compound & theory & smallest bond length between Al of the adsorbate and Mo of the surface [Å] & smallest bond length between I of the adsorbate and Mo of the surface [Å] & Al–I bond length in the adsorbate [Å] \\
\hline
adsorbed AlI on Mo(321) & rev-vdW-DF2 & 2.58 & 2.90 & 2.82 \\